Calculated properties

formula & symmetry & system & functional & remark & result & observed \\
\hline
SnGeSi & Imm2 & - & OFR2 & doubtful: it relaxed to a cell whose proportions differ from the given one's by over 8% & density of states within about 0.2 eV of the Fermi level 0.479 states/eV per atom; mean Fermi velocity 11.77 10⁵ m/s & - \\
Zr$_{3}$PdPtNiAl$_{3}$ & P$\bar{6}$ & - & PBEsol & - & elastic constant C33 193.8 GPa; elastic constant C44 95.55 GPa; Poisson's ratio (Hill average) 0.303; longitudinal speed of sound in a polycrystal 5.627 km/s; transverse speed of sound in a polycrystal 2.990 km/s; elastic Debye temperature 388.6 K & - \\
Ca-Cu-Au-Ga compound Ca$_{4}$Cu$_{3}$AuGa$_{2}$ & Cm & -1% biaxial strain in the (001) plane & BEEF-vdW & - & density of states within about 0.2 eV of the Fermi level 0.479 states/eV per atom; energy relative to the unstrained cell 1.331 meV/atom; mean in-plane stress, positive in tension -0.938 GPa & - \\
Si$_{3}$GeSn$_{2}$ & P3m1 & - & LDA & - & formation energy 0.12 eV per atom & - \\
Mg-Nb-V-Pb compound Mg$_{6}$NbV$_{2}$Pb$_{3}$ & C2/m & on the lattice of Mg6Ti2NbPb3 & PBEsol & without LO-TO splitting & highest zone-center phonon 287 cm⁻¹ & - \\
V-Al compound VAl$_{2}$ & P6/mmm & - & TM & - & density of states within about 0.2 eV of the Fermi level 1.022 states/eV per atom; mean Fermi velocity 2.201 10⁵ m/s & - \\
RbIn$_{4}$I$_{5}$ (rubidium indium iodide) & I4/m & +2.25% biaxial strain in the (001) plane & LDA & - & volume 40.6 Å³ per atom & - \\
Bi$_{4}$Te$_{3}$O$_{4}$ & Amm2 & - & HSE12+SOC & - & calculated band gap 0.00 eV & - \\
chalcopyrite silver aluminium diselenide & - & at 0.5 GPa & HISS+SOC & - & calculated band gap 2.76 eV & AgAlSe2 (chalcopyrite, I-42d) at ambient pressure: band gap 2.55 eV \\
LiMgH$_{3}$ (lithium magnesium hydride) & R3c & +2.25% shear strain between [11-20] and [1-100] & LDA & - & mean electronic relative permittivity 4.154; long-wavelength refractive index (mean over directions) 2.038 & - \\
CsKTe (cesium potassium telluride) & F$\bar{4}$3m & - & r²SCAN & - & highest zone-centre vibration of the computed cell 97.34 cm⁻¹ & - \\
La$_{2}$OS$_{2}$ & Ibam & - & r²SCAN & - & calculated band gap 1.45 eV & - \\
InGaAl3P5 & Imm2 & +0.5% biaxial strain in the (001) plane & HISS & - & calculated smallest direct gap 2.601 eV & - \\
wurtzite beryllium telluride & P6$_{3}$mc & at 1 GPa & HSE06 & - & volume 21.9 Å³ per atom & - \\
BaHBrCl & Pm & +1% biaxial strain in the (001) plane, other dimensions held & sX-LDA & - & calculated smallest direct gap 5.664 eV & - \\
HfMnRuRh & F-43m & - & PET-OMat-S (machine-learned potential) & - & shear modulus (Hill average) 75.83 GPa; Young's modulus (Hill average) 198.4 GPa; elastic constant C11 246.1 GPa; elastic constant C12 135.9 GPa; elastic constant C44 93.88 GPa; Poisson's ratio (Hill average) 0.308 & - \\
SnSiGe$_{5}$C & Cm & - & GFN1-xTB (tight binding) & - & highest zone-centre vibration of the computed cell 505.9 cm⁻¹; energy of mixing from SnSi6C and SnGe6C in the Cm structure 21.60 meV/atom & - \\
Rb-Ba-Bi compound RbBaBi & P6$_{3}$/mmc & on the lattice of RbBaSb & optB88-vdW & - & calculated smallest direct gap 0.195 eV & - \\
Mn-Ir compound Mn$_{7}$Ir & I4/mmm & - & PBEsol & doubtful & elastic constant C13 141.0 GPa; elastic constant C33 349.5 GPa; elastic constant C44 172.7 GPa; largest spin moment on one atom 2.298 μB; Poisson's ratio (Hill average) 0.218; longitudinal speed of sound in a polycrystal 5.960 km/s & - \\
Cr-Ni compound Cr$_{2}$Ni & Fd$\bar{3}$m & - & r²SCAN & - & volume 11.3 Å³ per atom & - \\
SbGa$_{2}$B$_{2}$P$_{5}$ & R3m & at 1.5 GPa & r²SCAN & - & lattice constant a 3.475 Å; lattice constant c 51.00 Å; density 4.089 g/cm³; mean distance to the nearest neighbour 2.149 Å; mean distance from the Sb site to its 4 nearest neighbours 2.773 Å & - \\
SnAs$_{2}$Se$_{4}$ & R$\bar{3}$m & - & HSE12 & - & calculated smallest direct gap 0.811 eV & - \\
MgAu5As & P4/mmm & on the lattice of MgPt5As & PBEsol & - & calculated band gap 0.00 eV & - \\
TaCuAl & Imma & - & EAM (force field) & doubtful: it relaxed to a cell whose proportions differ from the given one's by over 8% & lowest optical phonon at the zone centre (negative if imaginary) -51.36 cm⁻¹ & - \\